Simulation summary

Within r2SCAN and r2SCAN+rVV10, BaSrMgP2 (Cmc2_1) is found to have an electronic permittivity of 7.21, an ionic permittivity of 7.57, a refractive index of 2.69, a birefringence of 0.028, a reflectance below the gap of 0.209 and an electronic polarisability of 22.8 Å³ per formula unit.
Within r²SCAN, gold sesquioxide (Fdd2) (600 K) is found to have a median speed (heat carriers along the worst direction) of 1.3 km/s and a median lifetime (heat carriers along the worst direction) of 29 ps.
SrGe2O5 (P-1) (600 K) was studied in r²SCAN, where its lattice thermal conductivity equals 2.7 W/(m K), its isotopically pure lattice thermal conductivity equals 2.7 W/(m K), its lattice thermal conductivity in 100 nm grains equals 2.4 W/(m K), its lattice thermal diffusivity equals 0.86 mm²/s, its isochoric heat capacity equals 3.17 MJ/(m³ K) and its heat capacity weighted anharmonic linewidth percent of frequency equals 4.6.
BaNp(PO4)2 (C2/c) was studied in r²SCAN, where its mean phonon frequency (Ba) equals 80 cm-1, its mean phonon frequency (Np) equals 121 cm-1, its mean phonon frequency (P) equals 636 cm-1 and its mean phonon frequency (O) equals 495 cm-1.
Ca2MgN2 (P2_1/c) was studied in r²SCAN, where its rms displacement along one axis at 0 K (Ca) equals 0.048 Å, its rms displacement along one axis at 0 K (Mg) equals 0.052 Å and its rms displacement along one axis at 0 K (N) equals 0.059 Å.
BaGa2Se2S2 (Cccm) was studied in r2SCAN+rVV10, where its mean phonon frequency (Ba) equals 81 cm-1, its mean phonon frequency (Ga) equals 181 cm-1, its mean phonon frequency (Se) equals 146 cm-1 and its mean phonon frequency (S) equals 237 cm-1.
Within r²SCAN, ZnC4O4·2H2O (C2/c) is found to have a mean on site force constant (Zn) of 132 N/m, a mean on site force constant (H) of 265 N/m, a mean on site force constant (C) of 820 N/m and a mean on site force constant (O) of 472 N/m.
Sn3GeTe4 (R3m) was studied in HSE06 with spin–orbit coupling, where its undoped carriers of each sign (300 K) equals 6e+16 per cm³, its undoped carriers of each sign (600 K) equals 1.2e+18 per cm³ and its undoped carriers of each sign (900 K) equals 6.6e+18 per cm³.